Calculated properties

r2SCAN gives a Ga atom (bonded to 4 O; 3.75 Å from the defect) at interstitial H (charge -1; as a hydroxyl; nearest metals In at 2.7 Å, In at 2.8 Å, In at 2.8 Å, Ga at 2.9 Å and Zn at 3.3 Å) in a-InGaZnO (In:Ga:Zn = 3:1:2) (remark: not checked against measurements; a learned potential made the glass; it may ionize in a larger cell; metals trap two of the electrons, and in HSE06 such forms are almost never as stable as charge +1; without the cell's charged background, about 0.2 eV higher per unit of positive charge; with the core hole its sign may differ) an initial-state Ga 1s core-level binding energy shift relative to the Ga average in the defect-free film of -0.34 eV and an initial-state contribution to the Ga 1s binding energy shift, referenced to the same atom with no defect present of -0.08 eV.
r2SCAN predicts that a Ga atom (bonded to 6 O; 2.42 Å from the defect) at interstitial H (charge +1; as a hydroxyl; nearest metals In at 2.3 Å, Ga at 2.4 Å, In at 2.5 Å, Ga at 2.6 Å and Ga at 2.9 Å) in amorphous-phase InGaZnO4 (remark: not checked against measurements; a learned potential made the glass; without the cell's charged background, about 0.2 eV higher per unit of positive charge; with the core hole its sign may differ) has an initial-state Ga 1s core-level binding energy shift relative to the Ga average in the defect-free film of -0.23 eV and an initial-state contribution to the Ga 1s binding energy shift, referenced to the same atom with no defect present of 0.22 eV.